| Crystal | Case | Theory | Remark | Result |
|---|---|---|---|---|
| α-cristobalite-type SiO2(101) with a surface OCH3 concentration of 4.9 × 10¹⁸ m⁻² | surface O atom (bonded to Si, and to C of the adsorbate; 1.3 Å below the adsorbate-free surface's top heavy atom) beside reacted CO (turned into C2H3O (with CH3 from the slab, on O)), at a coverage of 0.61/nm² | r²SCAN+rVV10 | other products may be lower | length of the O–Si bond 1.64 angstrom; distance from surface O to the bonded C atom of the adsorbate 1.36 angstrom |
| hydroxyl-covered m-HfO2(-111) with terminal OH at 2.3/nm², bridging OH at 2.3/nm² and H2O at 2.3/nm² | Ta atom (in C8H24N4Ta; bonded to 4 N, and to 2 O of the surface) of the adsorbed product of the step O-H* + Ta(NMe2)5 → O-Ta(NMe2)4* + HNMe2, at a coverage of 0.76/nm² | r²SCAN on r²SCAN+rVV10 geometries | the product may have lower forms | ground-state QTAIM charge of Ta 2.73 e; Q_Bader of Ta (final state, incl. core-hole charge) 2.47 e; increase in the adsorbate's Bader electron population with the core hole (an overestimate of the charge transfer) 0.42 |